Calculated properties

Crystal; Space group; Method; Result
AlN₂Sc; P3m1; DFT-LDA; volume 11.9 Å³ per atom
Co₆Ge₃Si₃V; P6mm; DFT (PBE); net moment 0.05 μB per atom
CoO₄Zn₃; Pm; r2SCAN meta-GGA; net moment 0.00 μB per atom
Zr2CTl; P63/mmc; DFT (PBEsol); volume 18.1 Å³ per atom